DFT-r2SCAN run on Se at the Σ5 (210)[001] symmetric tilt grain boundary in bcc Mo, substituting for Mo 1.1 Å from the boundary plane, one solute atom per 0.89 nm² (remark: this method missed its lab check) finished: solute binding energy relative to a substitutional site in bulk Mo, negative if bound = -1.08 eV